Calculated properties

Within harmonic transition-state theory on rev-vdW-DF2, the reaction Cu(hfac)(cod)* + H* → Cu(cod)* + Hhfac* on Al/Cu-terminated η2-CuAl(001) (axes b < c < a) (Hhfac: hexafluoroacetylacetone (enol), cod: 1,5-cyclooctadiene, hfac: hexafluoroacetylacetonate) (remark: this method missed its lab check on barriers; an adsorbed state has a lower form, perhaps behind a barrier; a lower path, on which other bonds change too, may exist; the path's real top is probably higher; probably too high; only an estimate, as no saddle converged) is found to have a log10 of the forward rate constant in site⁻¹ s⁻¹ at 200 °C and unit coverages of -0.3, a log10 of the forward rate constant in site⁻¹ s⁻¹ at 300 °C and unit coverages of 2.3 and a log10 of the forward rate constant in site⁻¹ s⁻¹ at 400 °C and unit coverages of 4.1.

Within r²SCAN+rVV10, Y substitution at Mo paired with a neighbouring H adatom, free-standing 2D 2H-MoS₂ (remark: the same atoms are lower as another defect; not checked against measurements) is found to have a pair binding energy for neutral pair from neutral constituents (positive = bound) of 1.50 eV.

substitutional Mo on the Si site at the Si-terminated CoSi₂(111)/Ta-terminated WC-type TaN(0001) coincidence interface (1 solute per 0.86 nm², 7:12 surface unit cell match, twist angle 10.9°, TaN strain -2.2% and -2.2%) was studied in r2SCAN (remark: not checked against measurements; an idealized interface, with no sites tried inside the TaN; may depend strongly on the coverage; the conductor would break within itself first), where its substitutional-solute segregation energy to the CoSi₂ fracture surface from bulk CoSi₂ (negative for favorable segregation) equals -0.31 eV.

Within r²SCAN-D4/SMD//B3LYP-D4, the aqueous oxidation of the Ge-Ge bond of Ge(GeH3)(SiH3)(OH)-GeH3 (a cluster model of SiGe) by peracetic acid (3 further explicit waters, etchant at 1 mol/L, one-step oxidation) (remark: this method missed its lab check; the change with temperature is unreliable; another saddle is lower in this method; ωB97M-V's barriers for Ge and SiGe are far above those from measured etch rates) is found to have a lg(k/s⁻¹) per bond from Eyring theory at 80 °C and c(etchant) = 1 mol/L of -0.5.

Within LAK on r²SCAN geometries, an O atom (bonded to 1 In and 2 Ga; 3.57 Å from the defect) at an O vacancy (charge +2; the missing O was bonded to 3 Ga; nearest metals Ga at 2.1 Å, Ga at 2.4 Å, Ga at 2.5 Å, In at 3.2 Å and Ga at 3.3 Å) in indium gallium oxide (amorphous, 1 In per 2 Ga) (remark: such values missed their lab check; a learned potential made the glass) is found to have a nuclear quadrupole coupling constant C_Q of ¹⁷O of 5.64 MHz.

An interstitial Pt atom (Ptᵢ) in trigonal lithium niobate was studied in r2SCAN (remark: the guest may have taken a host atom's site), where its QTAIM charge of the Pt atom with the defect in the +6 charge state equals 1.96 e, its QTAIM charge of the Pt atom with the defect in the +5 charge state equals 1.82 e, its QTAIM charge of the Pt atom with the defect in the +4 charge state equals 1.62 e, its QTAIM charge of the Pt atom with the defect in the +2 charge state equals 0.94 e and its QTAIM charge of the Pt atom with the defect in the 0 charge state equals 0.22 e.

gaseous NiCp (name: (cyclopentadienyl)nickel) was studied in binary-encounter-Bethe (BEB) theory on G0W0 levels//ωB97X-D3(BJ) (remark: not checked against measurements), where its ionization rate constant K_iz for Maxwellian electrons at T_e = 2 eV equals 9.8e-16 m³/s, its ionization rate constant K_iz for Maxwellian electrons at T_e = 3 eV equals 5.4e-15 m³/s, its ionization rate constant K_iz for Maxwellian electrons at T_e = 5 eV equals 2.7e-14 m³/s and its ionization rate constant K_iz for Maxwellian electrons at T_e = 10 eV equals 1.2e-13 m³/s.

a bilayer of BiTeI (I-Bi-Te from the bottom) on BiTeI (Te-Bi-I from the bottom) sliding from AbC AbC to AbC BcA stacking (stacking listed bottom to top, anions in uppercase) was studied in r²SCAN+rVV10 (remark: not checked against measurements), where its interlayer shear strength τ_s out of AbC AbC stacking equals 216 MPa.

Within PW6B95-D3(BJ)//ωB97X-D3(BJ), the gas-phase insertion WH2Cp2 + GeH2 → WH(GeH3)Cp2 (remark: the same calculation in ωB97M-V missed its lab check on activation energies) is found to have a singlet TS enthalpy relative to isolated reactants (T = 298 K) of -47.8 kJ mol⁻¹.

Within rev-vdW-DF2, the band of the O-H stretch of OH bonded to Ga (one mode per cell) at the reacting site after the step O-MoO2Cl* + H2O → O-MoO2(OH)* + HCl (earlier: MoO2Cl2 binds at O-H and loses Cl as HCl) on amorphous InGaZnO₄ with 6.9 OH/nm² (1.2 nm² per periodic cell) (remark: such values missed their lab check in r2SCAN+rVV10; one small patch, and a learned potential made the glass; the product may have lower forms) is found to have a harmonic wavenumber of 3677 cm^-1.

cobalt (Co) (space group P6₃/mmc, hexagonal) (one-dimensional strain normal to (101̄0), laterally clamped) was studied in PBEsol (remark: not checked against measurements; in PBEsol an instability sets in before the peak), where its theoretical strength in uniaxial strain, taken at the first true-stress peak equals 38.7 GPa, its engineering strain corresponding to the ideal tensile strength equals 27 % and its ideal strength normalized by the longitudinal modulus equals 0.093.

Sb diffusion by exchange with a vacancy in tantalum nitride (TaN) (space group P6̄m2, hexagonal) (occupying the Ta lattice site, associated with a missing Ta atom) was studied in PBEsol on r²SCAN geometries (remark: the same calculation in r2SCAN missed its lab check), where its E_a for diffusion at constant c_v equals 3.32 eV.

Within r²SCAN on HSE06 geometries, Re substituting for Ga (Re_{Ga}) in gallium nitride (GaN) (charge +2, spin 1, about C3v symmetry, nucleus: Ga with 4 N at 1.92 to 2.04 Å, 3.21 Å from the atom with the most spin, mean of 3 alike) is found to have a nuclear quadrupole coupling constant (NQCC) of gallium-69 of 30.6 MHz and a net spin within the atom's Voronoi cell of 0.015 electrons.

A Ga atom (bonded to 4 O and 1 H; to 5 O without the defect; 1.76 Å from the defect) at interstitial H (charge -1; as H on metal; nearest metals Ga at 1.7 Å, Ga at 1.8 Å, Zn at 2.7 Å, Zn at 3.0 Å and Ga at 3.1 Å) in gallium zinc oxide (amorphous, 2 Ga per 1 Zn) was studied in r2SCAN (remark: such values missed their lab check; a learned potential made the glass; usually not the lowest form at this charge), where its ⁷¹Ga quadrupole coupling C_Q (eQV_zz/h) equals 6.3 MHz and its η (EFG) equals 0.85.

An O atom (bonded to 2 In and 2 Zn; to 1 In and 3 Zn without the defect; 2.99 Å from the defect) at interstitial H (charge +1; as a hydroxyl; nearest metals Zn at 2.3 Å, Zn at 2.5 Å, In at 2.6 Å, In at 2.9 Å and Zn at 2.9 Å) in indium zinc oxide (amorphous, 1 In per 3 Zn) was studied in r2SCAN (remark: such values missed their lab check; a learned potential made the glass; includes a lasting rearrangement of the glass), where its nuclear quadrupole coupling constant C_Q of ¹⁷O equals -1.65 MHz and its η (EFG) equals 0.04.

CH₃CH₂OH* dissociation to CH₃CHOH* + H* on CO/Ru(0001) with 9.8 CO species/nm² (slab cell with a surface area of 1.02 nm²) was studied in rev-vdW-DF2 (remark: the barrier may be too high, as the path starts above the reactants' lowest state), where its breaking C-H bond distance at the TS equals 1.70 Å, its abs(ν_imag) at the TS, rigid slab equals 785 cm^-1, its q_Bader(ads) at the TS equals 0.07 e and its ZPE difference between transition state and initial state equals -0.19 eV.

dissociation of adsorbed Al(CH₃)₃Cl into adsorbed Al(CH₃)₂Cl and CH₃ on the (101) surface of θ-CuAl₂, Al/Cu-terminated was studied in r²SCAN+rVV10//rev-vdW-DF2 (remark: this method puts whole depositions too far uphill), where its energy of reaction with all species adsorbed separately equals -0.96 eV.

Within HSE06, Cd on Zn's site in wurtzite ZnO (space group P63mc) (in its lowest form at each charge) (remark: not checked against measurements) is found to have a lowest eigenvalue of the elastic dipole tensor in charge state 0 (positive for lattice expansion) of 6.5 eV, a middle principal value of the elastic dipole tensor P_ij at q = 0 (positive = expands the crystal) of 6.9 eV and a largest principal value of the elastic dipole tensor in charge state 0 (positive for lattice expansion) of 6.9 eV.

Within binary-encounter-Bethe (BEB) theory on G0W0 levels//ωB97X-D3(BJ), gaseous CF3CHFCHF2 (name: 1,1,1,2,3,3-hexafluoropropane) (remark: this method missed its lab check) is found to have a total electron-impact ionization cross section at the peak of 12.1 Å².

Ge substituting for Y (Ge_{Y}) in cubic yttrium oxide (q = 0, S = 1/2, 6-fold coordinated Y site with a mean O–Y distance of 2.28 Å, approximate C3 symmetry) was studied in DD-PBE0 on HSE06 geometries (remark: this charge is never the stable one), where its summed spin population Σρ(Ge) equals 0.48 electrons, its summed spin population Σρ(O) equals 0.49 electrons and its summed spin population Σρ(Y) equals 0.03 electrons.

a free-standing (001) film of 6 cation layers cut from tetragonal (P42/nmc) ZrO2 (indexed on a 3.6 × 3.6 × 5.2 Å cell, 2×1 cell, bare) was studied in LDA on r²SCAN+rVV10 geometries (remark: not checked against measurements; it may have no barrier to the lower form; only metastable), where its E_surf (mean of both faces) equals 1.67 J m⁻², its energy with respect to the bulk monoclinic (P21/c) phase equals 502.8 meV per cation and its magnitude of the vacuum potential step across the slab equals 0.00 eV.

Within G0W0 from r²SCAN + r²SCAN relaxation energies, Bi on Al's site in YAl3N4 (space group Cm) (an ordered alloy, on the 2a site with 4 N neighbours at a mean 1.96 Å) (remark: spin-orbit coupling matters here, and is left out; a charge may not be stable; the host's gap may be too narrow; not converged with the cell's size; not checked against measurements) is found to have a (0/-) charge transition level above the VBM of 2.83 eV and a (-/2-) charge transition level above the VBM of 2.81 eV.

interstitial Mo in amorphous GeSe₂ (charge: 0, configurational average over supercells) was studied in PBEsol on r²SCAN geometries (remark: not checked against measurements; a learned potential made the glass; the guest binds to a flaw of the glass in some cells; a lower path may be missing), where its barrier for 10 Å migration out of its deepest site equals 2.33 eV.

Within PBEsol, perovskite-type PbTiO₃ ((111)-oriented film, biaxial strain 0%, space group Cm (No. 8), pc axes with a ≤ b ≤ c) (remark: not checked against measurements) is found to have a mean polar off-centring of titanium along the a axis of 0.012 Å, an average polar shift of Ti in the b direction of 0.012 Å and an average Ti polar off-centering along c of 0.272 Å.

Within r2SCAN, an O atom (bonded to 5 Zn; 2.76 Å from the defect) at an O vacancy (charge +2; the missing O was bonded to 1 In and 3 Zn; nearest metals Zn at 1.9 Å, Zn at 2.3 Å, In at 2.3 Å, Zn at 2.6 Å and Zn at 2.9 Å) in indium zinc oxide (amorphous, 1 In per 2 Zn) (remark: such values missed their lab check; a learned potential made the glass) is found to have a nuclear quadrupole coupling constant C_Q of ¹⁷O of 2.08 MHz and a η (EFG) of 0.37.

thermally activated ALD of Ir on the (111) face of iridium by dosing bis(ethene)(cyclopentadienyl)iridium and then H₂ (doses: 10 Pa for 2 s then 100 Pa for 10 s, with 5 s purges) was studied in a mean-field microkinetic model on rev-vdW-DF2 (worse than guessing on published processes) (remark: this model missed its lab check; the model has no sink for the precursor's carbon, so any that stays limits growth; no growth of Ir, with solid C favoured; that may be false, as this functional puts deposition too far uphill), where its net Ir gain per ALD cycle at a substrate temperature of 300 °C equals 0.14 atoms/nm².

Au migration by the interstitial mechanism in IrSi (space group Pnma) (axes b < a < c) was studied in r2SCAN, where its QTAIM (Bader) net atomic charge of Au at the saddle point equals -1.37 e, its local magnetic moment on Au in the transition state equals 0 Bohr magnetons, its V_rel (saddle point) equals 24.0 Å³, its minimum Au-Si distance at the transition state equals 2.30 Å and its minimum Au-Ir distance at the transition state equals 2.62 Å.

gaseous Fe(CO)4(NCMe) (name: (acetonitrile)tetracarbonyliron) was studied in G0W0@ωB97X-D3(BJ)//ωB97X-D3(BJ) (remark: not checked against measurements), where its ionization energy of occupied level 13, counted from the highest, degenerate levels grouped equals 25.8 eV, its ionization energy of occupied level 14, counted from the highest, degenerate levels grouped equals 30.0 eV and its ionization energy of occupied level 15, counted from the highest, degenerate levels grouped equals 34.0 eV.

Within optB88-vdW//rev-vdW-DF2, the reaction Co(tmeda)Cl2* → Co(CH3N(CH3)CH2CHN(CH3)CH3)Cl2* + H* on Si-terminated CoSi2(111) precovered with 5.4 CH3 per nm² (1.49 nm² cell, tmeda: tetramethylethylenediamine) (remark: the same calculation in rev-vdW-DF2 missed its lab check on clean surfaces' barriers; the surface itself rearranges; any barrier to entering the layer is left out; only an estimate, as no saddle converged) is found to have an apparent activation energy relative to the gas-phase reactant of -1.15 eV.

Within PBE0-D3(BJ)/SMD//B3LYP-D4, HF₂⁻-mediated In–O bond scission in the In₂O₃ model cluster InCl₂(H₂O)-OIn(OH)₂(H₂O) in water (explicit solvation by 3 extra H2O, etchant conc. 1 M, alternate mechanism to the lowest found, via initial addition of the new ligand to the metal) (remark: this method missed its lab check; the metal has fewer neighbors than in many solids, so may react far more easily than its film; the metal may hold too few waters; ωB97M-V's barriers on metals are below measured ones; forms with a further bridge, which can be much lower, were left out) is found to have a Gibbs energy of activation at 25 °C taken as the largest increase from the reactants or any preceding minimum of 41.1 kJ mol⁻¹.

Within HSE06+D3(BJ), an O dangling bond backed by a single Al near the interface of amorphous Al₂O₃ deposited on monolayer WSe₂ (1.2 Å deep in a-Al₂O₃, measured from interface 2) (remark: one site in one model; one charge is only metastable; the defect moves or rebonds away from this site; includes a wider rearrangement of the stack; this method missed its lab check; includes rebonding) is found to have a total mass-weighted displacement, 0/-1 of 5.7 amu^½ Å.

Within PBE0-D3(BJ)/SMD//B3LYP-D4, aqueous Sn–N bond cleavage by HF and H₃O⁺ in the SnF₃-NHSn(OH)₃ cluster model of an oxidized tin nitride surface (reactants plus 3 explicit H2O, preformed etchant complex conc. 1 M, incoming group attaches to the metal first) (remark: this method missed its lab check; includes the metal's uptake of water; the metal may hold too few waters; forms with a further bridge, which can be much lower, were left out) is found to have a Gibbs free energy of association of the separated reactants into the reactant complex at 25 °C of -163.2 kJ mol⁻¹, a Gibbs free energy of the first transition state (Sn-F bond formation and 2 H transfers) relative to the separated reactants at 25 °C of -118.7 kJ mol⁻¹, a G_rel of the intermediate after coordination of a new non-water ligand to the metal and before bond cleavage (25 °C, reference: separated reactants) of -187.9 kJ mol⁻¹, a Gibbs energy of the Sn–N cleavage/H-transfer transition state TS2 at 25 °C relative to the reactants at infinite separation of -89.8 kJ mol⁻¹ and a Gibbs free energy of the product complex relative to the separated reactants at 25 °C of -219.3 kJ mol⁻¹.